monoclinic C20H18O2N4 (space group #12) was studied in G0W0 with the Bethe-Salpeter equation (from r2SCAN) (remark: estimated for the indirect exciton, with the direct one at 2.05 eV), where its theoretical optical gap by G0W0 and the Bethe-Salpeter equation equals 1.84 eV.